{"compound": "splitting of chemisorbed SiF2CH3 into adsorbed SiFCH3 and a fluorine adatom on Si-terminated NbSi2(10-12)", "method": "rev-vdW-DF2", "Si–F distance in the transition state, breaking bond [Å]": 2.31, "magnitude of the imaginary vibrational wavenumber at the saddle point, slab kept rigid [cm^-1]": 97, "q_Bader(ads) at the TS [e]": -0.81, "zero-point energy correction to the forward activation energy [eV]": -0.04}
{"compound": "the reaction SiFCH3* → SiCH3* + F* on Si-terminated TaSi2(10-12)", "method": "rev-vdW-DF2", "remark": "the surface itself rearranges", "Si–F distance in the transition state, breaking bond [Å]": 2.20, "magnitude of the imaginary vibrational wavenumber at the saddle point, slab kept rigid [cm^-1]": 118, "q_Bader(ads) at the TS [e]": -0.56, "zero-point energy correction to the forward activation energy [eV]": -0.03}